Calculated properties

Compound	Space group	Method	Cell volume per atom [A^3/atom]
CaHf6C5Bi2	R-3m	r2SCAN meta-GGA	16.4